Calculated properties

compound, space group, method, result
ordered SrPdSb0.25As0.75, "Imm2, orthorhombic", r2SCAN, average distance from As to its 3 nearest neighbors 2.481 angstrom
ordered Ba0.5Ca0.5AgAs0.5P0.5, "C2/m, monoclinic", r2SCAN, average distance from As to its 3 nearest neighbors 2.638 angstrom; average distance from P to its 3 nearest neighbors 2.545 angstrom
BiAs2PS6, "Pm, monoclinic", r²SCAN+D3(BJ), average distance from As to its 3 nearest neighbors 2.388 angstrom; average distance from P to its 3 nearest neighbors 2.251 angstrom